Calculated properties

O2 interstitial in amorphous InGaZnO4 with a low mass density of 4.75 g cm⁻³, at a site beside a void where it rests at charge 0 as a triplet O2 molecule, with O bonded to no metal, and O bonded to no metal by r2SCAN (remark: a learned potential made the glass; not checked against measurements, and a related check on crystals missed; one site in one model; in a larger cell the conduction band may take its electrons) => transition level below conduction band (0/-1) 0.41 eV
nitrogen incorporated in place of oxygen in an amorphous In-Ga-O network (In-to-Ga ratio of 3 to 1), at an O site originally bonded to Ga at 1.95 Å, In at 2.14 Å, In at 2.26 Å, In at 2.45 Å by HSE06 (relaxed in HSE06) (remark: a learned potential made the glass; not checked against measurements, and a related check on crystals missed; the RPA puts such levels lower in energy; one site in one model) => transition level below conduction band (+1/-1) 0.69 eV
chlorine incorporated in place of oxygen in an amorphous Ga-Zn-O network (Ga-to-Zn ratio of 1 to 1), at an O site originally bonded to Ga at 1.83 Å, Ga at 1.84 Å, Zn at 1.98 Å by HSE06 (relaxed in HSE06) (remark: a learned potential made the glass; not checked against measurements; one site in one model; the ion has left its site, so it's more like an interstitial near a neutral vacancy) => transition level below conduction band (+1/-1) 0.09 eV
nitrogen incorporated in place of oxygen in an amorphous In-Zn-O network (In-to-Zn ratio of 1 to 1), at an O site originally bonded to Zn at 1.97 Å, In at 2.17 Å, In at 2.17 Å, In at 2.22 Å by HSE06 (remark: a learned potential made the glass; not checked against measurements, and a related check on crystals missed; the RPA puts such levels lower in energy; one site in one model) => transition level below conduction band (+1/-1) 0.51 eV